Formula; Symmetry; Case; Method; Result
MgO₂V; C2/m; +1% [100] uniaxial strain; PBEsol+DMFT; "largest lasting magnetic moment of any d shell in the paramagnetic regime 2.887 μ_B; largest instantaneous d-electron local moment 2.966 μ_B"
NiPt₂Sc; P4/mmm; -; PBEsol+DMFT; "largest lasting magnetic moment of any d shell in the paramagnetic regime 0.321 μ_B; largest instantaneous d-electron local moment 1.025 μ_B; mass enhancement m*/m 1.712"
C₂In₂VZr₃; P3m1; -; PBEsol+DMFT; "largest lasting magnetic moment of any d shell in the paramagnetic regime 0.379 μ_B; largest instantaneous d-electron local moment 1.889 μ_B; mass enhancement m*/m 1.256"
BaCuO₂SeSr; I4/mmm; biaxially strained by +1.5% in the (001) plane, cell otherwise fixed; PBEsol+DMFT; "largest lasting magnetic moment of any d shell in the paramagnetic regime 0.010 μ_B; largest instantaneous d-electron local moment 0.305 μ_B; mass enhancement m*/m 1.001"
CoW₃; Pm-3n; in the unit cell of V₃Co; PBEsol+DMFT; "largest lasting magnetic moment of any d shell in the paramagnetic regime 0.283 μ_B; largest instantaneous d-electron local moment 1.461 μ_B; mass enhancement m*/m 1.202"
CaF2-type NiSi₂; -; under +4.5% shear between [110] and [001]; PBEsol+DMFT; "largest lasting magnetic moment of any d shell in the paramagnetic regime 0.016 μ_B; largest instantaneous d-electron local moment 0.974 μ_B; mass enhancement m*/m 1.062"
Cu₂NiSn₄; C2/m; +1% [001] uniaxial strain; PBEsol+DMFT; "largest lasting magnetic moment of any d shell in the paramagnetic regime 0.018 μ_B; largest instantaneous d-electron local moment 0.938 μ_B; mass enhancement m*/m 1.055"
FeOSc₃; Pm-3m; biaxial ε∥ = -1.5%, (111) plane; PBEsol+DMFT; "largest lasting magnetic moment of any d shell in the paramagnetic regime 1.748 μ_B; largest instantaneous d-electron local moment 2.350 μ_B; mass enhancement m*/m 3.122"
Pd₇Sb; Fm-3m; -; PBEsol+DMFT; "largest lasting magnetic moment of any d shell in the paramagnetic regime 0.096 μ_B; largest instantaneous d-electron local moment 0.696 μ_B; mass enhancement m*/m 1.124"
AlPd₃; P6₃/mmc; -; PBEsol+DMFT; "largest lasting magnetic moment of any d shell in the paramagnetic regime 0.018 μ_B; largest instantaneous d-electron local moment 0.681 μ_B; mass enhancement m*/m 1.034"
KNi₂Se₂; I4/mmm; -; PBEsol+DMFT; "largest lasting magnetic moment of any d shell in the paramagnetic regime 0.255 μ_B; largest instantaneous d-electron local moment 1.053 μ_B; mass enhancement m*/m 1.735"
F₆InSbV; P3; biaxial ε∥ = +1%, (0001) plane; PBEsol+DMFT; "largest lasting magnetic moment of any d shell in the paramagnetic regime 2.971 μ_B; largest instantaneous d-electron local moment 3.005 μ_B"
AuNiTaTi; P4mm; -; PBEsol+DMFT; "largest lasting magnetic moment of any d shell in the paramagnetic regime 0.063 μ_B; largest instantaneous d-electron local moment 1.617 μ_B; mass enhancement m*/m 1.112"
LiRhSe₂; P-3m1; -; PBEsol+DMFT; "largest lasting magnetic moment of any d shell in the paramagnetic regime 0.041 μ_B; largest instantaneous d-electron local moment 1.168 μ_B"
Ti2TaSn; Cmcm; -; PBEsol+DMFT; "largest lasting magnetic moment of any d shell in the paramagnetic regime 0.164 μ_B; largest instantaneous d-electron local moment 1.646 μ_B; mass enhancement m*/m 1.150"
Fe; Fm-3m; at 7.5 gigapascals; PBEsol+DMFT; "largest lasting magnetic moment of any d shell in the paramagnetic regime 0.554 μ_B; largest instantaneous d-electron local moment 1.890 μ_B; mass enhancement m*/m 1.815"
Hf2CrMn3; R-3m; -0.75% uniaxial strain along [1-100]; PBEsol+DMFT; "largest lasting magnetic moment of any d shell in the paramagnetic regime 1.144 μ_B; largest instantaneous d-electron local moment 2.381 μ_B; mass enhancement m*/m 2.176"
Ir₃Nb₂; Immm; -; PBEsol+DMFT; "largest lasting magnetic moment of any d shell in the paramagnetic regime 0.060 μ_B; largest instantaneous d-electron local moment 1.702 μ_B; mass enhancement m*/m 1.045"
C54 Ge₂Ti; Fddd; -; PBEsol+DMFT; "largest lasting magnetic moment of any d shell in the paramagnetic regime 0.078 μ_B; largest instantaneous d-electron local moment 1.637 μ_B; mass enhancement m*/m 1.114"
C₃SiTaTi; P3m1; -; PBEsol+DMFT; "largest lasting magnetic moment of any d shell in the paramagnetic regime 0.032 μ_B; largest instantaneous d-electron local moment 1.460 μ_B; mass enhancement m*/m 1.029"
CNNb₃O; Imm2; -; PBEsol+DMFT; "largest lasting magnetic moment of any d shell in the paramagnetic regime 0.033 μ_B; largest instantaneous d-electron local moment 1.637 μ_B; mass enhancement m*/m 1.077"
AgInMn₂Te₄; I-42m; -; PBEsol+DMFT; "largest lasting magnetic moment of any d shell in the paramagnetic regime 4.817 μ_B; largest instantaneous d-electron local moment 4.836 μ_B"
GeO₄Ti; F-43m; -; PBEsol+DMFT; "largest lasting magnetic moment of any d shell in the paramagnetic regime 0.000 μ_B; largest instantaneous d-electron local moment 1.206 μ_B"
KRhSe₂; R-3m; -; PBEsol+DMFT; "largest lasting magnetic moment of any d shell in the paramagnetic regime 0.000 μ_B; largest instantaneous d-electron local moment 1.168 μ_B"